{"compound": "BaSr2FeO5", "space_group": "Immm", "system": "FM ordering", "method": "r2SCAN", "density of electronic states g(E) within roughly 0.2 eV on either side of the Fermi level [states/eV per atom]": 0.284, "spin polarization P close to the Fermi level [%]": -76.88}
{"compound": "AuZnInSe3", "space_group": "Cc", "system": "P1 order with 71% unlike pairs", "method": "r2SCAN", "remark": "doubtful: it includes the strain energy of another functional's geometry", "formation enthalpy [eV/atom]": -0.52}
{"compound": "MgZnSe2", "space_group": "I-42d", "method": "HSE06", "calculated direct band gap [eV]": 2.991}
{"compound": "TiFeSi2", "space_group": "Fm-3m", "system": "constrained to the MnFeSi2 lattice", "method": "OFR2", "magnetic moment [Bohr magnetons per atom]": 0.55}
{"compound": "Ba2SrScTi2O9", "space_group": "P-3m1", "method": "HSEsol", "cell volume per atom [Å^3/atom]": 12.6}
{"compound": "CrGe2", "space_group": "P6222", "method": "TASK", "calculated direct band gap [eV]": 0.471}
{"compound": "LiBa2CuO4", "space_group": "P4/mmm", "method": "MACE-MPA-0 (machine-learned potential)", "shear modulus (VRH average) [GPa]": 36.16, "VRH-averaged elastic modulus E [GPa]": 94.06, "C11 [GPa]": 170.1, "C12 [GPa]": 26.00, "C13 [GPa]": 40.34, "C33 [GPa]": 153.9}
{"compound": "MgHgCdS3", "space_group": "P3m1", "method": "WC", "me* [m_e]": 0.10}
{"compound": "La2Pd4CuGa3", "space_group": "P-4m2", "method": "PET-OMat-S (machine-learned potential)", "cell volume per atom [Å^3/atom]": 19.7}
{"compound": "Au2HgSiSeTe3", "space_group": "P1", "method": "vdW-DF-cx", "calculated direct band gap [eV]": 0.244}
{"compound": "TaMnAu6", "space_group": "C2/m", "method": "PBEsol", "polycrystalline longitudinal elastic wave velocity vl [km s⁻¹]": 3.682, "S-wave velocity of the polycrystalline material [km s⁻¹]": 1.604, "Debye temperature from elastic constants [K]": 211.2}
{"compound": "Sn8TeSe7", "space_group": "Cm", "method": "rev-vdW-DF2", "formation enthalpy [eV/atom]": -0.44}
{"compound": "LiGeBiTe3", "space_group": "P3m1", "method": "LDA", "C13 [GPa]": 26.48, "C33 [GPa]": 60.21, "C44 [GPa]": 25.34, "Poisson's ratio (Voigt–Reuss–Hill average)": 0.253, "polycrystalline longitudinal elastic wave velocity vl [km s⁻¹]": 3.276, "S-wave velocity of the polycrystalline material [km s⁻¹]": 1.885}
{"compound": "MgZnMo2O8", "space_group": "P2", "system": "+1.5% shear strain between [010] and [001]", "method": "mBJ", "remark": "doubtful: the differences between the cells may be largely numerical noise or rounding", "me* [m_e]": 1.94}
{"compound": "Zn3Ga2Se6", "space_group": "R3", "system": "+2% biaxial strain in the (10-10) plane", "method": "LDA (VWN)", "mh* (harmonic average over directions) [m_e]": 0.348}
{"compound": "orthorhombic perovskite KNbO3", "system": "at a pressure of 10 GPa", "method": "TASK", "remark": "doubtful", "mh* (harmonic average over directions) [m_e]": 1.481}
{"compound": "C5H13O3P", "space_group": "P21/c", "method": "r²SCAN+rVV10", "me* [m_e]": 0.63}
{"compound": "Zr5Al2B3", "space_group": "R-3m", "method": "r²SCAN+D3(BJ)-ATM", "calculated band gap [eV]": 0.00}
{"compound": "C19H14F6N2", "space_group": "P-1", "system": "at 1 GPa", "method": "DD-RSH-CAM", "calculated band gap [eV]": 4.41}
{"compound": "Sc4Ag2MgAl", "space_group": "R-3m", "system": "+2.25% uniaxial strain along [11-20]", "method": "PBEsol", "cell volume per atom [Å^3/atom]": 20.3}
{"compound": "LaCoSn6", "space_group": "P4/mmm", "method": "HSE06", "density of electronic states g(E) within roughly 0.2 eV on either side of the Fermi level [states/eV per atom]": 0.557}
{"compound": "VCo6Ge6", "space_group": "P6/mmm", "system": "constrained to the HfCo6Ge6 lattice", "method": "r2SCAN", "mean nearest-neighbour distance [angstrom]": 2.430, "mean V-site bond distance (CN = 20) [angstrom]": 3.014}
{"compound": "C14H24N2NiO15P4", "space_group": "C2/c", "system": "at 1 GPa", "method": "HSE06", "largest on-site spin moment [Bohr magnetons]": 1.716}
{"compound": "Rb2BaZn2S4", "space_group": "C2/m", "method": "PBEsol", "remark": "without LO-TO splitting", "ω_max(Γ) [cm⁻¹]": 318}
{"compound": "Ga5N3P2", "space_group": "R3m", "system": "+1.5% biaxial strain in the (0001) plane", "method": "PBEsol", "density of electronic states g(E) within roughly 0.2 eV on either side of the Fermi level [states/eV per atom]": 0.049, "energy relative to the unstrained structure [meV atom⁻¹]": 4.892, "average in-plane normal stress (+ tensile, − compressive) [GPa]": 3.575}
{"compound": "Ti3V2", "space_group": "R-3m", "method": "r2SCAN", "formation enthalpy [eV/atom]": 0.08}
{"compound": "CoNi3Si8", "space_group": "Cmmm", "method": "r2SCAN", "calculated band gap [eV]": 0.00}
{"compound": "WCuAl", "space_group": "Imma", "method": "EAM (force field)", "cell volume per atom [Å^3/atom]": 14.6}
{"compound": "Hf2ScN", "space_group": "R3m", "method": "RPA@r²SCAN", "formation enthalpy [eV/atom]": -0.87}
{"compound": "Mg2HgBN3", "space_group": "I4/mmm", "method": "PBEsol", "C33 [GPa]": 148.3, "C44 [GPa]": 27.39, "Poisson's ratio (Voigt–Reuss–Hill average)": 0.398}
{"compound": "AgGaSe2", "space_group": "P-4m2", "method": "HSE06", "calculated band gap [eV]": 0.94, "experiment": "AgGaSe2 (chalcopyrite, I-42d): band gap = 1.83 eV (300 K)"}
{"compound": "CdHg2ZnS4", "space_group": "P3m1", "method": "HSE03", "calculated direct band gap [eV]": 0.944, "mh* (harmonic average over directions) [m_e]": 0.294}